DFT results

Crystal; Symmetry; Case; Theory; Result
Ni2AgCu5; C2/m; +2% biaxial strain in the (010) plane, other dimensions held; GGA-PBEsol; "nearest-neighbor distance averaged over all atoms 2.516 Å; minimum first-shell coordination distance d_min of Cu 2.490 Å; longest Cu–neighbour distance in the first coordination sphere 2.725 Å"
CuBiO2; Pma2; -; rev-vdW-DF2; longest Bi–neighbour distance in the first coordination sphere 2.440 Å